An N atom (bonded to 2 C and Ta, and to Hf of the surface; N-C 1.49 Å, N-Ta 2.08 Å, N-surface Hf 2.36 Å) of intact adsorbed Ta(NMe2)5 on monoclinic HfO2 (-111) surface after fluorination (18.3 × 10¹⁴ F atoms/cm²) (θ = 0.76 nm⁻²) was studied in HSE06 ΔSCF on r2SCAN+rVV10 geometries (remark: not checked against measurements; the surface is metastable, as it has a lower form; a bond of the surface opens), where its N 1s BE shift, ref. N bonded to 2 C and Ta in gaseous Ta(NMe2)5, averaged over 5 such atoms equals 3.58 eV.
An N atom (in a molecule with no bond to the surface; bonded to 2 H and N) of intact adsorbed N2H4 on (101) surface of α-cristobalite SiO2 bearing 2.4 trimethylsiloxy and 2.4 OH groups per square nanometer (θ = 0.61 nm⁻²) was studied in PBEsol ΔSCF on r2SCAN+rVV10 geometries (remark: not checked against measurements; one of several forms of this termination), where its N 1s CLS vs. the N site with 2 H and one N as bonded neighbors in gas-phase N2H4 equals -1.38 eV.